Simulation summary

With HISS, we obtain for substitutional Sn on an In site with added F near the amorphous HfO2/amorphous In2O3 interface (3.0 Å into the a-In2O3 from interface 1) (remark: one site in one model; a metastable level in HSE06; the glass itself may hold the carrier; involves a charge at which the stack's own anions bond to each other; the same calculation in HSE06 missed its lab check) a thermodynamic transition level ε(+2/+1) relative to the valence band maximum of amorphous In2O3 of 1.98 eV.